At the r2SCAN level, a substitutional Re impurity at the Al site in alpha-aluminum oxide (in its lowest form at each charge) (remark: not checked against measurements) shows a relaxation volume (charge 0) of 8.7 Å³.
At the optB88-vdW//rev-vdW-DF2 level, the reaction TiCpCl3* + SiH3* → TiCpCl2* + SiH3Cl* on Si-terminated C49-TiSi2(021) (axes a < c < b) (remark: this method puts whole depositions too far uphill; an adsorbed state has a lower form, perhaps behind a barrier; the surface itself rearranges) shows a reaction energy (each species adsorbed separately) of -0.65 eV.
At the optB88-vdW//rev-vdW-DF2 level, the reaction AlH3(N(CH3)3)* → AlH3* + N(CH3)3* on Al/Sc-terminated Al3Sc(111) precovered with 2.5 (MeCp) per nm² (2.03 nm² cell) (remark: the same calculation in rev-vdW-DF2 missed its lab check on clean surfaces' barriers; the surface itself rearranges; the layer rearranges into a higher form than its reference, and a lower one may exist; may include a further rebuilding of the surface) shows an energy of the transition state relative to the gas-phase reactant of -0.43 eV.
At the r2SCAN level, the recoil ejection of Hf from the surface of reconstructed, initially unterminated m-HfO2(001) with S substituting for O (11.4 per nm²) (kick along the outward normal to the Hf atom, which has 2 Hf-O and 5 Hf-S bonds to the surface and lies 1.36 Å below the highest atom, 1.06 nm² cell at 0 K) shows a mean length of its Hf-O bonds to the surface (before the kick) of 2.12 Å, a mean length of its Hf-S bonds to the surface (before the kick) of 2.62 Å, a Bader charge of the kicked Hf (before the kick) of 2.30 e, a mean Bader charge of the O bonded to it (before the kick) of -1.30 e and a mean Bader charge of the S bonded to it (before the kick) of -1.10 e.
At the ωB97M-V/SMD//B3LYP-D4 level, H3PO4 attack on a Sc(OH)2(H2O)-NHSc(OH)2(H2O) cluster representing ScN with Sc–N bond rupture in aqueous medium (3 further explicit waters, etchant at 1 mol/L, a path on which the metal first binds the new group) (remark: this method missed its lab check; the change with temperature is unreliable; the metal has fewer neighbors than in many solids, so may react far more easily than its film; the metal may hold too few waters; ωB97M-V's barriers on metals are below measured ones; forms with a further bridge, which can be much lower, were left out) shows a Gibbs energy barrier at 80 °C (largest rise from the reactants or any minimum reached first, even off the path) of 66.7 kJ/mol, a log10 of the Eyring rate per bond in s⁻¹ (80 °C, 1 mol/L of etchant) of 3.0, a Gibbs energy barrier at 160 °C (largest rise from the reactants or any minimum reached first, even off the path) of 67.2 kJ/mol and a log10 of the Eyring rate per bond in s⁻¹ (160 °C, 1 mol/L of etchant) of 4.8.
At the B3LYP-D4/C-PCM with no outer waters level, [Pt(C3H2O4)(OH)(H2O)]⁻ dissolved in water (square planar, singlet, ligand bound by 2 carboxyl O; ligand, in any protonation state: malonate) shows a O-H bond length of the most positive H of 0.974 Å, a zero-point energy of 244.9 kJ/mol and a coordination number of Pt of 4.
At the PBEsol on HSE06 geometries level, Sr on Hf's site next to Ta on Hf's site in HfZrO4 (Pc) (polar orthorhombic phase, Hf and Zr in alternate (001) planes, charge 0, spin 1/2, about C1 symmetry, nucleus: O with 2 Hf at 2.03 to 2.14 Å and 1 Zr at 2.16 Å, 4.56 Å from the atom with the most spin) (remark: this charge is never the stable one) shows an isotropic ¹⁷O hyperfine coupling a of -2.49 MHz, an axial ¹⁷O hyperfine coupling b (A∥ = a + 2b) of -5.81 MHz, a quadrupole coupling eQVzz/h of ¹⁷O of 1.11 MHz and a net spin on the atom (in its Voronoi cell) of 0.037 electrons.
At the G0W0@ωB97X-D3(BJ)//ωB97X-D3(BJ) level, gaseous Si(nPr)Cl3 (name: trichloro(propyl)silane) shows a binding energy of occupied level 7 (counted from the highest, with levels of like energy grouped) of 13.2 eV, a binding energy of occupied level 8 (counted from the highest, with levels of like energy grouped) of 14.0 eV, a binding energy of occupied level 9 (counted from the highest, with levels of like energy grouped) of 14.2 eV, a binding energy of occupied level 10 (counted from the highest, with levels of like energy grouped) of 14.8 eV, a binding energy of occupied level 11 (counted from the highest, with levels of like energy grouped) of 15.2 eV and a binding energy of occupied level 12 (counted from the highest, with levels of like energy grouped) of 16.5 eV.